Computed values

Formula & Space group & Case & Theory & Remark & Substitution energy E_sub [eV] \\
\hline
HfPd3Te7Se & No. 156 & Pt_Pd (site 3 of 3), site fraction 1/9 & r2SCAN+rVV10 & - & -0.27 \\
RbFeSe2 & No. 15 & Cl_Se, site fraction 1/16 & PET-OMat-S (machine-learned potential) & - & -1.00 \\
Ag3AsO4 & No. 218 & W_As, site fraction 1/4 & PBEsol & - & -2.63 \\
Nb3Ir & No. 223 & Li_Nb, site fraction 1/24 & HSE06 & doubtful & 1.76 \\